Relaxed structures from a DFT study of the gas-phase ligand exchange InH(CH3)2 + AlH3 → InH2(CH3) + AlH2(CH3)

They can include metastable forms and fragments. Learned potentials proposed many of the starting structures.

The products' complex (1 Al, 2 C, 10 H and 1 In atoms, singlet), relaxed in ωB97X-D3(BJ):
14
pbc="F F F"
In 0.336 -0.694 1.22
C 0.157 -2.796 0.945
H 1.122 -3.293 1.124
H -0.166 -3.016 -0.082
H -0.58 -3.215 1.644
C -0.182 2.68 -1.009
H 0.537 3.058 -1.755
H 0.134 3.055 -0.022
H -1.159 3.136 -1.241
H 1.167 0.05 -0.368
Al -0.282 0.734 -1.044
H -1.166 0.158 0.34
H 0.781 0.311 2.526
H -0.699 -0.168 -2.279

The reactants' complex (1 Al, 2 C, 10 H and 1 In atoms, singlet), relaxed in ωB97X-D3(BJ):
14
pbc="F F F"
In -0.036 -0.186 -0.37
C 1.867 -0.473 -1.279
H 2.062 -1.544 -1.437
H 2.656 -0.062 -0.633
H 1.911 0.032 -2.256
C -2.073 -0.601 -0.829
H -2.719 -0.257 -0.009
H -2.227 -1.681 -0.971
H -2.373 -0.087 -1.754
H -0.001 1.6 0.46
Al 0.203 1.06 2.08
H -1.132 1.34 2.886
H 1.664 1.434 2.565
H 0.197 -0.575 1.547
